[LDA] Ta2Nb2Pt (Cm) (remark: doubtful: it includes the strain energy of another functional's geometry): Ta4Pt–Nb4Pt mixing energy (I4/m endmembers as reference) = -2.091 meV/atom